Calculated properties

Task: estimate the r2SCAN+D4 result for the (0 0 1) facet of Nb3S2 (space group I4/mmm, No. 139).
Answer: specific surface energy 0.22 J m⁻²

Task: estimate the DFT-r2SCAN result for Y2TaAlC2 (space group P63/mmc, No. 194).
Answer: compression modulus 120 GPa

Q: What does DFT-r2SCAN give for Sr3B2N4 (space group Cmmm, No. 65)?
A: The compression modulus is 73 GPa.

Q: What does DFT-r2SCAN give for SrCoSi (space group P4/nmm, No. 129)?
A: The volume per atom is 22.9 Å3/atom.

Q: What does r2SCAN+rVV10 give for Cu(N2)(AsF6) (space group P212121, No. 19) (no spin)?
A: The calculated density is 3.42 g/cm³ and the atomisation energy per atom is 3.89 eV per atom.

Task: estimate the r2SCAN+rVV10 result for B5Se2S3 (space group R-3m).
Answer: formation energy from the elements -0.35 eV per atom

Task: estimate the DFT-r2SCAN result for Ba4CoTa2NbO12 (space group R-3m, No. 166).
Answer: calculated density 7.59 g/cm³, signed distance to the hull of all other phases (positive above) 44 meV atom⁻¹, atomisation energy per atom 6.53 eV per atom and electronic DOS g(E_F) 0.18 per eV per atom

Task: estimate the r2SCAN+D4 result for vanadia (space group P63/m, No. 176).
Answer: formation energy from the elements -2.47 eV per atom
Experiment gives V2O5 (orthorhombic, Pmmn) a formation enthalpy of -1551 kJ/mol, or -2.296 eV/atom (298 K).